Compound & Symmetry & Case & Method & Remark & Result \\
\hline
a-HfSiO$_{4}$ & - & reaction Si-O + HBr → Si-Br + H-O of one molecule with one Si-O bond, single Si–O bond (1.61 Å) selected for a low-lying transition state, with the Si under attack coordinated by 4 O and the leaving O coordinated by 1 Si + 1 Hf, angle to the bond 109°, reactant complex (molecule adjacent, unreacted) & r2SCAN+rVV10 & a learned potential made the glass; other bonds change too; the molecule is no longer intact at the start & Bader charge of the attacked Si 3.24 e; Bader charge of the leaving O -1.46 e; Bader charge of the molecule's Br -0.58 e; Bader charge of the transferred H 0.64 e \\
antipolar orthorhombic (Pbca) Hf0.5Zr0.5O2 with S on 6.25% of the anion sites & - & cell and ions relaxed to zero stress, single Hf$_{16}$Zr$_{16}$O$_{60}$S$_{4}$ SQS cell & DFT-LDA & not checked against measurements & calculated band gap (counting any defect levels) 2.20 eV \\
wurtzite aluminium nitride & P6$_{3}$mc & Mn dopant on an Al site, charge +1, spin 3/2, about Cs symmetry, nucleus: Al with 4 N at 1.87 to 1.93 Å, 3.15 Å from the atom with the most spin, mean of 2 alike & DD-PBE0 on HSE06 geometries & - & quadrupole coupling eQVzz/h of ²⁷Al 4.40 MHz; net spin on the atom (in its Voronoi cell) 0.009 electrons \\
Al$_{2}$O$_{3}$ film on (0001)-oriented 4H-SiC & - & O atom (bonded to 3 Al at 1.81 to 1.96 Å; 4.8 Å from the defect's centre; 4.0 Å into the amorphous Al2O3 from the interface at the C face (000-1) of 4H-SiC) at an O vacancy (charge 0; 1.8 Å into the amorphous Al2O3 from the interface at the C face (000-1) of 4H-SiC) in a stack & r2SCAN ΔSCF on HSE06 geometries & atoms' shifts narrowly missed their lab check; one small model of the interface & core-level O 1s binding-energy shift (relative to the mean line inside the amorphous Al2O3 without the defect) 0.01 eV \\
bare monoclinic HfO2(001) & - & O atom (bonded to C and Si, and to 2 Hf of the surface) of intact adsorbed Si(OEt)4, coverage 0.95 per nm² & PBEsol ΔSCF on r2SCAN+rVV10 geometries & its lab check passed, but had no case like this; the surface is metastable, as it has a lower form; partly dissociated, with a bond stretched by over 18%; at best metastable, as a reacted form is lower & core-level O 1s binding energy (from the vacuum level of the adsorbate-free surface, calibrated to one measured line) 537.72 eV; core-level O 1s binding-energy shift (relative to the substrate's own line) 1.54 eV \\
aqueous Si-Si bond cleavage of Si(OH)F-Si by OH⁻ plus N(CH$_{3}$)$_{4}$⁺, ten-atom silicon cage capped with H, edge site, as on the (100) face (cluster model) & - & microsolvated by 3 additional H2O, c(preassociated etchant) = 1 mol/L, associative path & LC-ωPBE-D3(BJ)/SMD//B3LYP-D4 & this method missed its lab check & Gibbs energy of the reactant complex relative to the separated reactants (25 °C) -31.9 kJ/mol; Gibbs energy of the first transition state relative to the separated reactants (Si-O forms and 2 H transfers, 25 °C) 25.2 kJ/mol; Gibbs energy of the first intermediate relative to the separated reactants (adduct, 25 °C) -27.9 kJ/mol; Gibbs energy of the second transition state relative to the separated reactants (Si-Si breaks, 25 °C) -12.2 kJ/mol; Gibbs energy of the second intermediate relative to the separated reactants (with the bond broken and a new group on the center, 25 °C) -32.2 kJ/mol; Gibbs energy of the third transition state relative to the separated reactants (H transfer, 25 °C) -23.7 kJ/mol \\
zinc-blende CdTe & F-43m & Co on Cd's site, in its lowest form at each charge & DD-r2SCAN & not checked against measurements & relaxation volume (charge 0) -16.1 Å³; slope of the formation energy with tensile biaxial strain in the (001) plane (charge 0) 28 meV/%; slope of the formation energy with tensile strain under uniaxial stress along [110] (charge 0) 14 meV/% \\
hydroxylated α-cristobalite SiO$_{2}$(101) (single silanols, 4.9 OH/nm²) & - & C atom (in a molecule with no bond to the surface; bonded to H, 2 C and Ir; C-C 1.43 to 1.52 Å, C-Ir 2.12 Å; one of 4 alike) of intact adsorbed (1,5-cyclooctadiene)(ethylcyclopentadienyl)iridium, coverage 0.61 × 10¹⁴ cm⁻² & HSE06 ΔSCF on r2SCAN+rVV10 geometries & its lab check passed, but had no case like this & core-level C 1s binding energy (from the vacuum level of the adsorbate-free surface, calibrated to one measured line) 289.53 eV \\
α-aluminum(III) oxide & R$\bar{3}$c & pair made of a Ge dopant on an Al site and a Hf dopant on an Al site, charge -1, spin 1/2, about C3 symmetry, nucleus: Al with 6 O at 1.85 to 1.98 Å, 4.73 Å from the atom with the most spin, mean of 3 alike & PBEsol on HSE06 geometries & - & quadrupole coupling eQVzz/h of ²⁷Al 2.19 MHz; net spin on the atom (in its Voronoi cell) 0.002 electrons \\
bare tetragonal SrTiO3(001), TiO2-ended & - & ordered monolayer of the amine C6H7N (R-NH2 → RNH2*, R = phenyl) & rev-vdW-DF2 & not checked against measurements; a small difference, which magnifies errors; at one density or more, not every molecule is bonded to the surface & reaction energy per added molecule (on going from 3.30 to 4.95 per nm², negative if favourable) -0.7 eV \\
AlH(CH$_{3}$)$_{2}$ on the Al-terminated (110) surface of Al$_{3}$Ta precovered with 7.2 Br/nm² & - & slab area 1.4 × 10⁻¹⁴ cm² per cell & RPBE//rev-vdW-DF2 & the same calculation in rev-vdW-DF2 missed its lab check on clean surfaces; the surface itself rearranges; the layer rearranges into a lower form than its reference; may include a further rebuilding of the surface & adsorption energy (negative if bound) -0.35 eV \\
4H-carborundum & P6$_{3}$mc & pair made of a F dopant on a C site and a vanadium dopant on a Si site, 4H polytype, charge +3, spin 1/2, on the quasi-cubic site of C and the quasi-cubic site of Si, about C1 symmetry, nucleus: V with 4 C at 1.89 to 2.18 Å and 3 Si at 2.56 to 2.62 Å, part of the defect and with the most spin & hybrid DFT (HSE06) & - & net spin on the atom (in its Voronoi cell) 0.977 electrons; net s spin on the atom (in its PAW sphere) 0.007 electrons; net d spin on the atom (in its PAW sphere) 0.951 electrons \\
freestanding (0001)-oriented α-Al$_{2}$O$_{3}$ (corundum structure, R$\bar{3}$c) film 7 cation layers thick & - & indexed on a 4.8 × 4.8 × 13.0 Å cell, 2×2 supercell, clean, 1 Sc substituting for Al per 78 Å² cell in the outermost cation layer & one-shot HSE06 on r2SCAN+rVV10 orbitals and geometries & not checked against measurements; the k-mesh can miss a band edge & ionisation energy (face near the dopants) 6.51 eV; ionisation energy (far face) 7.45 eV; electron affinity (face near the dopants) 1.15 eV; electron affinity (far face) 2.08 eV; calculated band gap (counting any surface states) 5.36 eV \\
extra manganese atom in organosilicate glass (SiCOH) in which every Si bears one methyl group & - & net charge +2, Fermi energy at midgap, cell average over ground-state sites & DD-PBE0 on r2SCAN geometries & not checked against measurements; the glass is a bond-switching model & solution energy (against a free Mn atom) -0.95 eV \\
TS2 of aqueous Si-N scission by OH⁻ (silicon nitride modeled as the cluster SiF$_{3}$-NHSiH$_{3}$) & - & 4 further explicit waters, etchant at 1 mol/L, associative path; at this point: H transfer & B3LYP-D4/C-PCM & - & Si-N distance (bond to the leaving group) 1.894 Å; magnitude of the imaginary frequency 839 cm-1 \\
Cl loss from adsorbed NiCl$_{2}$ to give NiCl* and Cl* on the Al/Ni termination of NiAl(110) in the presence of preadsorbed Ni (22.4 atoms nm⁻²) & - & slab area 0.94 × 10⁻¹⁴ cm² per cell & r2SCAN+rVV10//rev-vdW-DF2 & the same calculation in rev-vdW-DF2 missed its lab check on clean surfaces' barriers; the saddle has no imaginary mode on a rigid slab; the surface itself rearranges; may include the slab's own magnetism; the program warned about an electronic state; the layer rearranges into a higher form than its reference, and a lower one may exist; the saddle is mainly another motion than the bond's breaking & energy of the transition state relative to the gas-phase reactant -3.97 eV; energy of the transition state less that on the clean surface, both relative to the gas -1.42 eV \\
gaseous In(O)Me & - & name: methyloxoindium & binary-encounter-Bethe (BEB) theory on G0W0 levels//ωB97X-D3(BJ) & not checked against measurements & total electron-impact ionization cross section at 10 eV 0.239 Å²; total electron-impact ionization cross section at 12 eV 0.898 Å²; total electron-impact ionization cross section at 15 eV 1.94 Å²; total electron-impact ionization cross section at 20 eV 3.89 Å²; total electron-impact ionization cross section at 30 eV 6.57 Å²; total electron-impact ionization cross section at 50 eV 9.07 Å² \\
β-trisilicon tetranitride & P6$_{3}$/m & pair made of a Ge dopant on a Si site and a Ge dopant on a Si site, charge -1, spin 1/2, about C1 symmetry, nucleus: N with 2 Si at 1.65 to 1.68 Å and 1 Ge at 1.91 Å, 1.91 Å from the atom with the most spin & r2SCAN on HSE06 geometries & this charge is never the stable one & quadrupole coupling eQVzz/h of ¹⁴N -1.81 MHz; net spin on the atom (in its Voronoi cell) 0.164 electrons \\
2H-MoSe2 & P63/mmc & Sc on Mo's site & DD-RSH-CAM & this method missed its lab check & highest stable charge 0.00 e \\
CH$_{3}$CH$_{2}$CH$_{2}$CH$_{3}$ adsorbate on Al/Cu-terminated θ-phase CuAl$_{2}$(101) & - & - & rev-vdW-DF2 & - & longest C-C bond length within the adsorbate 1.53 Å \\
β-Ga2O3 & C2/m & Be on Ga's site, charge 0, spin 1/2, on the Ga site with 4 O at a mean 1.84 Å, about Cs symmetry, nucleus: Ga with 6 O at 1.92 to 2.09 Å, 2.09 Å from the atom with the most spin, mean of 2 alike & PBEsol on HSE06 geometries & - & quadrupole coupling eQVzz/h of ⁶⁹Ga 16.0 MHz; net spin on the atom (in its Voronoi cell) -0.006 electrons \\
gas-phase dissociative ionization e⁻ + NbCl5(NMe3) → NbCl4(NMe3) + Cl⁺ + 2 e⁻ & - & - & B2GP-PLYP-D3(BJ)//ωB97X-D3(BJ) & not checked against measurements & thermochemical threshold energy at 0 K 15.76 eV \\
solid Ti(C9H16NO2)2(NEt2)2 (C9H16NO2 has SMILES COCCCN=C(C)C=C(C)[O-]) & - & molecular crystal, SG C2/c, 2 f.u./primitive cell, hypothetical packing modeled on the Zr analog & rev-vdW-DF2 & - & density 1.186 g/cm³; lattice constant along the unique axis 9.606 Å \\
O_2Ge≡Si• near the interface of SiO$_{2}$ on Ge(001) & - & 1.1 Å into the amorphous SiO2 from interface 2, total charge 0, reaction: Si• + H2 → Si-H + H & DFT (r2SCAN) & one path at one site in one model; the bonds that change differ from those named; the released atom ends up bonded, not free; an end point may not be fully relaxed; the path dips below its start; only H's modes are counted; the same calculation in HSE06 missed its lab check & zero-point correction to the forward barrier (with hydrogen) -0.078 eV; zero-point correction to the forward barrier (with deuterium) -0.056 eV; zero-point correction to the reverse barrier (with hydrogen) -0.223 eV; zero-point correction to the reverse barrier (with deuterium) -0.158 eV; zero-point correction to the reaction energy (with hydrogen) 0.144 eV; zero-point correction to the reaction energy (with deuterium) 0.102 eV \\